First-principles data

C15H13NO5S (P-1)
functional: r2SCAN + SOC
spin-splitting energy ΔE (VB): 0.00 meV
linear spin-splitting coefficient for holes: 0.00 eV Å
energy separation of the spin-split conduction bands: 0.00 meV
conduction-band spin-splitting coefficient α: 0.00 eV Å